Computed values

r2SCANh run on Ag16Be7MnGe8S32 (I-4) finished: computed bandgap energy = 2.47 eV
r2SCAN+U run on BaNi3V2O8(OH)2 (R-3m) finished: bulk modulus = 102 GPa
HSE06 run on sodium bismuth oxide NaBi5O8 (P-1) finished: computed minimum vertical gap between the valence and conduction bands = 3.63 eV, mass density = 7.52 g/cm³, formation energy ΔE_cp relative to the most competing phases = 13 meV per atom
PBEsol run on Ti3SiN2 (10-12) (P63/mmc) finished: specific surface energy = 2.15 J/m^2
RPA, on RPBE's structures run on NaAg2 (Fd-3m), (111) surface (remark: relaxed again to a volume 10% larger than its try's) finished: E_ads^RPA(CO) = -0.02 eV
r2SCAN+rVV10 run on Hf2Se3S3 (Pm) finished: cell volume per atom = 22.4 Å³ per atom
r²SCAN run on rubidium zinc sulfide Rb2Zn3S4 (Ibam), neutral vacant zinc site, Zn-rich limit finished: ΔE_f = 3.46 eV
r²SCAN run on Hg4CdSe4S (Imm2) finished: modulus of elasticity in shear = 14 GPa, elastic modulus (E) = 39 GPa
r²SCAN run on FeNi4Pt4 (I4/mmm) finished: cell volume per atom = 13.0 Å³ per atom
r2SCAN+rVV10 run on lithium strontium iodide Li2SrI4 (C2/m), (4 0 -1) surface plane finished: specific surface energy = 0.22 J/m^2
r²SCAN run on NeEr9Ni18Al27 (P6/mmm), spin-restricted finished: ΔE_f = -0.64 eV atom⁻¹
r2SCAN+rVV10 run on zircon (ZrSiO4) finished: elongation of the crystal's equilibrium form = 1.39, flatness of the Wulff polyhedron = 1, Wulff area fraction of the main facet family = 51 %, mean surface energy of the equilibrium morphology = 1.55 J/m^2, formation energy E_f of 5 nm NPs = -3.340 eV atom⁻¹, sphericity of the equilibrium crystal shape = 0.902
r²SCAN run on Cu2ZnSiSe3S (Cm), (010) surface (remark: on (010), C next to Cu, H to Cu and Se) finished: CH4 dissociation barrier relative to the adsorbed molecule at the r2SCAN level = 1.78 eV, dissociative adsorption barrier of gas-phase CH4 (r2SCAN) = 1.675 eV, CH4 dissociation TS energy (r2SCAN) = 1.67 eV
HSE06 run on Sr7CoTi6Ir2O24 (P1) finished: ΔE_f = -2.76 eV atom⁻¹
derived from HSE06, and from the study of self-trapping (r2SCAN, with the carrier's self-interaction removed), with any spin-orbit correction run on Mg2Ge3O8 (P4332) finished: computed E_g (incl. any SOC shift) − STH level depth = 3.13 eV
HSE06 run on calcium hafnium oxide CaHfO3 (R3c) finished: ΔE_f = -3.45 eV atom⁻¹ [measured: CaHfO3 (Pnma): formation enthalpy -425.1 kcal/mol (298 K)]